Simulation summary

| formula | symmetry | case | method | result |
|---|---|---|---|---|
| tetragonal InAg2BO4 | I-4 | - | PBEsol | E_form -1.18 eV per atom |
| tetragonal Rh2ZrHfAs2 | P-4m2 | - | PBEsol+U | reciprocal of the direction-averaged inverse hole effective mass 0.325 m_e; polycrystalline shear modulus in the Voigt-Reuss-Hill approximation 62.63 GPa; E_VRH 167.0 GPa; C11 258.4 GPa; C12 107.9 GPa |
| orthorhombic Zn2Mg2S3Te | Amm2 | at 4 GPa | PET-OMat-S (machine-learned potential) | lowest q = 0 optical phonon frequency ν_opt (minus sign if imaginary) 38.12 cm⁻¹ |
| cubic BaO | F-43m | - | rigid-ion Morse (force field) | energy relative to the P63/mmc phase 282.3 meV/atom |
| tetragonal Ge5C | I-4m2 | - | r2SCAN | calculated electronic band gap 0.00 eV |
| GeZr2S3Se3 | P3m1 | +1.5% biaxial strain in the (10-10) plane | vdW-DF2 | average volume per atom 26.5 Å3/atom |
| monoclinic BeSiBiSb | Cc | - | HSE06 | CBM effective mass 0.30 m_e |
| orthorhombic PtRb2Se2 | Immm | on the lattice of Rb2PtS2 | DD-RSH-CAM | calculated electronic band gap 2.67 eV |